Computed values

1. clean (110) facet of W, (benzene)(1,3-cyclohexadiene)ruthenium adsorbed, 1.13 nm² cell: optB88-vdW//r2SCAN+rVV10 (remark: not checked against measurements; crowded by its periodic images; the adsorbed molecule has a nearly broken bond) molecular adsorption energy (negative if bound) -4.21 eV
2. clean TiN(100), MoO2Cl2 adsorbed on a full inhibitor layer of butanal (bound by butanal → C4H7O* + ½ H2; 5.6 per nm²), 1.78 nm² cell: rev-vdW-DF2//r2SCAN+rVV10 (remark: not checked against measurements; it binds more strongly between the inhibitors; its electronic state is in doubt) molecular adsorption energy (negative if bound) -0.52 eV
3. clean (110) facet of Mo, bis(tert-butylimido)bis(dimethylamido)molybdenum adsorbed on a full inhibitor layer of 3-hexyne (bound by hexyne → C6H9* + ½ H2; 3.3 per nm²), 1.54 nm² cell: rev-vdW-DF2//r2SCAN+rVV10 (remark: not checked against measurements; its electronic state is in doubt) molecular adsorption energy (negative if bound) -0.65 eV
4. clean (0001) facet of Ru, (1,3-cyclohexadiene)(p-cymene)ruthenium adsorbed on a full inhibitor layer of (dimethylamino)trimethylsilane (bound by SiMe3(NMe2) → SiC5H14N* + ½ H2; 1.9 per nm²), 1.57 nm² cell: rev-vdW-DF2//r2SCAN+rVV10 (remark: not checked against measurements) molecular adsorption energy (negative if bound) -0.51 eV
5. a-Si3N4 with 4.3 NH2/nm² and 4.3 NH/nm², MoO2Cl2 adsorbed on a full inhibitor layer of acetic acid (bound by AcOH + NH2* → C2H3O2* + NH3; 4.3 per nm²), less one molecule per cell,, 1.16 nm² cell: HSE06-D3(BJ)//r2SCAN+rVV10 (remark: not checked against measurements; one patch of a glass that a learned potential made; the slab has a lower form) molecular adsorption energy (negative if bound) -1.41 eV
6. amorphous SiO2 surface bearing 4.1 OH groups per nm², bis(ethylcyclopentadienyl)ruthenium adsorbed on a full inhibitor layer of benzotriazole (bound by benzotriazole + OH* → C6H4N3* + H2O; 2.1 per nm²), 1.45 nm² cell: rev-vdW-DF2//r2SCAN+rVV10 (remark: not checked against measurements; one patch of a glass that a learned potential made; the slab has a lower form) molecular adsorption energy (negative if bound) -0.96 eV
7. amorphous Al2O3 surface bearing 7.2 OH groups per nm², MoCl5 adsorbed on a full inhibitor layer of butanoic acid (bound by nPrCOOH + OH* → C4H7O2* + H2O; 4.5 per nm²), 1.11 nm² cell: optB88-vdW//r2SCAN+rVV10 (remark: not checked against measurements; one patch of a glass that a learned potential made; the slab has a lower form) molecular adsorption energy (negative if bound) -0.75 eV